Na<sub>2</sub>Ce<sub>2</sub>Br<sub>7</sub> (#44); r²SCAN+U; volume 29 Å³ per atom
Ba<sub>8</sub>Bi<sub>5</sub>Te (#82); r²SCAN+rVV10; volume 42 Å³ per atom
Y3Pd2Cu4 (C2/m); r²SCAN; volume 19 Å³ per atom
Li2HfS3 (C2/c); r²SCAN; volume 18 Å³ per atom